transition-state theory on ωB97M-V//r²SCAN+rVV10 run on a-HfO2 with a surface OH coverage of 6.7 per nm², reaction O-H* + ZnEt2 → O-ZnEt* + C2H6 (ZnEt2 = diethylzinc) at a full inhibitor layer of (dimethylamino)trimethylsilane (bound by SiMe3(NMe2) + H* → SiC3H9* + C2H7N; 2.5 per nm²), less one molecule per cell,, 1.19 nm² slab cell, gas phase at 10 Pa (remark: not checked against measurements; one patch of a glass that a learned potential made; with estimated vibrations) finished: log10 of the site-normalized net reaction rate in s⁻¹ at 150 °C, with competing channels neglected = 4.4, log10 of the site-normalized net reaction rate in s⁻¹ at 250 °C, with competing channels neglected = 4.2, log10 of the site-normalized net reaction rate in s⁻¹ at 350 °C, with competing channels neglected = 3.8
transition-state theory on optB88-vdW//r²SCAN+rVV10 run on dried amorphous SiO2 surface exposing strained Si sites (free OH density 1.4 nm⁻²), reaction O-H* + Mo(PhEt)2 → O-Mo(PhEt)(PhEt·H)* (Mo(PhEt)2 = bis(ethylbenzene)molybdenum), 1.45 nm² slab cell, gas phase at 10 Pa (remark: r2SCAN+rVV10 missed its lab check on sticking probabilities; a lower path may exist; one patch of a glass that a learned potential made; the product can fall back, so it assumes a further step that takes 1 s; the slab has a lower form; with estimated vibrations) finished: log10 of the site-normalized net reaction rate in s⁻¹ at 150 °C, with competing channels neglected = -5.6, log10 of the site-normalized net reaction rate in s⁻¹ at 250 °C, with competing channels neglected = -6.6, log10 of the site-normalized net reaction rate in s⁻¹ at 350 °C, with competing channels neglected = -7.8, log10 of the site-normalized net reaction rate in s⁻¹ at 450 °C, with competing channels neglected = -8.7
transition-state theory on r²SCAN+rVV10 run on clean Cu(111), reaction [C3H2N2]H* + HfCl4 → [C3H2N2]HfCl3* + HCl at a full inhibitor layer of imidazole (bound by imidazole → C3H3N2* + ½ H2; 6.1 per nm²), 1.48 nm² slab cell, gas phase at 10 Pa (remark: not checked against measurements; with estimated vibrations) finished: log10 of the site-normalized net reaction rate in s⁻¹ at 150 °C, with competing channels neglected = -21.8, log10 of the site-normalized net reaction rate in s⁻¹ at 250 °C, with competing channels neglected = -17.7, log10 of the site-normalized net reaction rate in s⁻¹ at 350 °C, with competing channels neglected = -14.8